Calculated properties

At the r2SCAN+D3(BJ)+SOC level, the AuBr<sub>7</sub>Cs<sub>2</sub> (100) surface (space group I4/mmm) (15.9 Å film) (remark: doubtful: it includes the strain energy of another functional's geometry) shows an E<sub>surf</sub> of 0.1 J/m^2.
At the DFT (r2SCAN) level, the V<sub>9</sub>W (010) surface (space group P2<sub>1</sub>/m) (8.4 Å film) shows an E<sub>surf</sub> of 2.7 J/m^2.
At the LAK level, the ordered AlP<sub>0.5</sub>Sb<sub>0.5</sub> (110) surface (space group Pmc2<sub>1</sub>) (10.6 Å film) (remark: doubtful: it includes the strain energy of another functional's geometry) shows an E<sub>surf</sub> of 0.7 J/m^2.
According to hybrid DFT (HSE06), the MoO<sub>2</sub> (311) surface (space group Fm-3m) (8.9 Å film) has an E<sub>surf</sub> of 2.1 J/m^2.
According to r2SCAN+D3(BJ)-ATM, the O<sub>6</sub>SbSr<sub>2</sub>Y (11-20) surface (space group R-3) (8.8 Å film) has an E<sub>surf</sub> of 1.4 J/m^2.
At the hybrid DFT (HSE06) level, the Tl<sub>3</sub>Yb (111) surface (space group Pm-3m) (5.4 Å film) (remark: doubtful: it includes the strain energy of another functional's geometry) shows an E<sub>surf</sub> of 0.4 J/m^2.
According to DFT (r2SCAN), the (100) surface of NaAg2AsO4 (space group I-42m) (12.3 Å film) has an E<sub>surf</sub> of 0.7 J/m^2.
At the HISS level, the Au<sub>12</sub>Ge (001) surface (space group Im-3) (3.8 Å film) (remark: doubtful: it includes the strain energy of another functional's geometry) shows an E<sub>surf</sub> of 1.0 J/m^2.
At the DFT-PBEsol level, the ordered Ca<sub>2</sub>NBr<sub>0.5</sub>I<sub>0.5</sub> (11-20) surface (space group R-3m) (7.4 Å film) shows an E<sub>surf</sub> of 0.7 J/m^2.
At the N12 level, the Bi<sub>3</sub>SbSe<sub>6</sub> (010) surface (space group P2<sub>1</sub>/m) (8.2 Å film) (remark: doubtful: it includes the strain energy of another functional's geometry) shows an E<sub>surf</sub> of 0.1 J/m^2.
At the hybrid DFT (HSE06) level, the (100) surface of Ta2MoSi2 (space group P4/mbm) (9.8 Å film) (remark: doubtful: it includes the strain energy of another functional's geometry) shows an E<sub>surf</sub> of 2.6 J/m^2.
At the DFT (r2SCAN) level, the (11-20) surface of CoNi3 (space group P-6m2) (7.4 Å film) (remark: doubtful: it includes the strain energy of another functional's geometry) shows an E<sub>surf</sub> of 2.5 J/m^2.